Calculated properties

crystal & method & remark & result \\
\hline
GaAs channel with an a-Sc0.9Al0.1O1.5 dielectric & r2SCAN with hybrid band edges & a learned potential made the glass; this method failed its lab check & conduction band offset (CBO, barrier for electrons) 2.293 eV; valence band offset (VBO, barrier for holes) 2.436 eV \\
3C-SiC channel with an a-NdO0.91N0.39 dielectric & dielectric-dependent PBE0 & a learned potential made the glass; this method failed its lab check; 4f levels left out & calculated electronic band gap of the insulating layer 2.816 eV \\
Fm-3m SrF2(111)/P42/mnm MoO2(001) interface & r2SCAN+rVV10 & an idealized interface; this method failed its lab check & ion-clamped inverse interfacial capacitance C_i⁻¹ 3.7 m²/F; clamped-ion equivalent oxide thickness change ΔEOT 1.3 angstrom \\
interface between Ru(0001) and SrF2(111) & r2SCAN+rVV10 & this method failed a lab check: a work of adhesion's change between two substrates & interface separation energy 0.58 J/m^2; adhesion energy W_ad (capped at twice the metal's surface energy) 0.58 J/m^2; Young–Dupré contact angle 145 degrees \\
P-3m1 SrZn2As2(0001)/P63/mmc InSe(0001) interface & r2SCAN+rVV10 & - & work of separation per unit area 0.48 J/m^2; shortest interfacial contact distance 2.70 angstrom; interfacial dipole 0.15 eV \\
amorphous Ga0.8Si0.2O1.6 on 4H-SiC & r2SCAN with hybrid band edges & a learned potential made the glass & valence band offset (VBO, barrier for holes) 2.963 eV \\
interface between W(110) and bixbyite-type In2O3(110) & r2SCAN+rVV10 with HSE06 band edges & the interface didn't stay intact & Schottky barrier Φ_n -0.39 eV \\
interface between Re(0001) and HfSiO4(100) & r2SCAN+rVV10 & this method failed a lab check: a work of adhesion's change between two substrates & interface separation energy 1.12 J/m^2; adhesion energy W_ad (capped at twice the metal's surface energy) 1.12 J/m^2; Young–Dupré contact angle 131 degrees \\
R-3 Mo3Te4(11-20)/P-3m1 SnS2(0001) interface & r2SCAN+rVV10 & - & shortest interfacial contact distance 3.39 angstrom; interfacial dipole -0.16 eV \\
Ti3Ir/GaSb(001) contact & r2SCAN with HSE06 band edges & this method failed its lab check & Schottky barrier Φ_n 0.44 eV; Schottky barrier Φ_p 0.10 eV \\
GaN channel with an a-Ga0.9Ti0.1O1.55 dielectric & dielectric-dependent PBE0 & a learned potential made the glass & calculated electronic band gap of the insulating layer 4.838 eV \\
Pnma YF3(010)/Immm CsO(011) interface & r2SCAN+rVV10 & - & work of separation per unit area 0.18 J/m^2; shortest interfacial contact distance 3.23 angstrom; interfacial dipole 0.27 eV \\
Sc5Pb3/6H-SiC(0001) contact & r2SCAN with HSE06 band edges & this method failed its lab check & Schottky barrier Φ_n 0.83 eV; Schottky barrier Φ_p 2.08 eV \\
GaN channel with an a-Al0.6Nd0.4O1.09N0.27 dielectric & DFT (r2SCAN) & a learned potential made the glass & density of the dielectric 4.773 g/cc; insulator's high-frequency relative permittivity ε_∞ 3.656 \\
W0.25Mo0.75S2/MoSi2N4 heterobilayer & r2SCAN+rVV10 with HSE06 band edges & this method failed a lab check: barrier for holes & valence-band offset (MoSi2N4 minus W0.25Mo0.75S2) 0.179 eV \\
NiAs on ZnO(10-10) & r2SCAN with HSE06 band edges & this method failed its lab check & Schottky barrier Φ_n 0.16 eV; Schottky barrier Φ_p 2.34 eV \\